Calculated properties

extra H₂O molecule, whole or dissociated into two OH groups, in amorphous In-Zn oxide (In:Zn = 1:3), E_F = E_CBM, with H2O(g) as reference by HISS (remark: a learned potential made the glass; not checked against measurements, and a related check on crystals missed; without dispersion) -> site-to-site scatter (1σ) of the formation energy next to voids, q = 0, two hydroxyls 0.32 eV
interstitial O2 molecule in a-InGaZnO of composition In:Ga:Zn = 4:2:3, electron chemical potential at the CBM, O2 gas reservoir by r²SCAN (remark: a learned potential made the glass; not checked against measurements, and a related check on crystals missed; without dispersion) -> standard deviation of the formation energy across sites adjacent to voids in charge state 0 0.31 eV